Computed values

When Pd₂V (Immm) is calculated with r2SCAN meta-GGA, the log moment slope with log volume is 2.45 and the hydrostatic bulk modulus is 177 GPa. We ran r2SCAN meta-GGA on PtKF₆ (R-3) and found that its log moment slope with log volume is 0.01 and its hydrostatic bulk modulus is 21.6 GPa. When AlTi (Pnma) is calculated with r2SCAN meta-GGA, the log moment slope with log volume is 7.70 and the hydrostatic bulk modulus is 115 GPa. When AlTi (γ, P4/mmm) is measured, the bulk modulus is 110 GPa (298 K). We ran r2SCAN meta-GGA on Ti4Co5Zn (P4/mmm) and found that its log moment slope with log volume is 2.11 and its hydrostatic bulk modulus is 157 GPa. When Ba3Fe2SnO9 (P-3m1) is calculated with r²SCAN+U, the log moment slope with log volume is 0.50 and the hydrostatic bulk modulus is 144 GPa. We ran r2SCAN meta-GGA on CaCo12B6 (R-3m) and found that its log moment slope with log volume is 1.60 and its hydrostatic bulk modulus is 203 GPa. When Y6AgAl2 (Immm) is calculated with r2SCAN meta-GGA, the log moment slope with log volume is 0.41 and the hydrostatic bulk modulus is 52.0 GPa. When AlMn₂Ag₂S₆ (C2/m) is calculated with r2SCAN meta-GGA, the log moment slope with log volume is 0.25 and the hydrostatic bulk modulus is 52.3 GPa. When MnCoS₄ (P2₁/c) is calculated with r2SCAN meta-GGA, the log moment slope with log volume is 3.24 and the hydrostatic bulk modulus is 105 GPa. When CuPt₄Pd (P4/mmm) is calculated with r2SCAN meta-GGA, the log moment slope with log volume is 6.61 and the hydrostatic bulk modulus is 233 GPa. When Fe₂Sr₂Si₂C (C2/m) is calculated with r2SCAN meta-GGA, the log moment slope with log volume is 3.64 and the hydrostatic bulk modulus is 52.0 GPa. We ran r2SCAN meta-GGA on Fe3Ir8 (C2/m) and found that its log moment slope with log volume is 0.80 and its hydrostatic bulk modulus is 301 GPa.